When the reaction Ru(cymene)(chd)* + O* → Ru(chd)* + cyclo[C(CH(CH3)2)CHCHC(CH3)(O)CHCH]* on Ru(10-15) precovered with 5.9 O per nm² (1.69 nm² cell, chd: 1,3-cyclohexadiene, cymene: p-cymene) is calculated with optB88-vdW//rev-vdW-DF2 (remark: the same calculation in rev-vdW-DF2 missed its lab check on clean surfaces' barriers; the layer rearranges into a higher form than its reference, and a lower one may exist; the search may have missed a lower arrangement of the layer; an earlier saddle may be higher; the clean surface's cell may differ in width), the energy of the transition state less that on the clean surface, both relative to the gas is 2.13 eV.
We ran r²SCAN+rVV10//rev-vdW-DF2 on NbBr5(a) → NbBr4(a) + Br(a) on Si-terminated NbSi2(10-12) predosed to a coverage of 5.2 I atoms/nm² (A = 1.53 nm²) (remark: the same calculation in rev-vdW-DF2 missed its lab check on clean surfaces' barriers; the saddle has no imaginary mode on a rigid slab; the surface itself rearranges; the layer rearranges into a higher form than its reference, and a lower one may exist; it binds differently on the clean surface) and found that its energy of the transition state less that on the clean surface, both relative to the gas is 3.16 eV.
We ran RPBE//rev-vdW-DF2 on the reaction Ni(CH2CHCH2)(Cp)* → Ni(cyclo[CCHCHCHCH])(CH2CHCH2)* + H* on Al/Ni-terminated NiAl(110) precovered with 3.0 (Cp) per nm² (1.64 nm² cell) (remark: the clean surface's cell may differ in width) and found that its energy of the transition state less that on the clean surface, both relative to the gas is 1.44 eV.
When the reaction MoCp(CO)2(NO)* + O* → Mo(cyclo[CCHCHCHCH])(CO)2(NO)* + OH* on Mo(110) precovered with 4.6 O per nm² (A = 1.75 nm²) is calculated with optB88-vdW//rev-vdW-DF2 (remark: the same calculation in rev-vdW-DF2 missed its lab check on clean surfaces' barriers; the barrier may be too high, as the path starts above the reactants' lowest state; the clean surface's cell may differ in width), the energy of the transition state less that on the clean surface, both relative to the gas is 0.67 eV.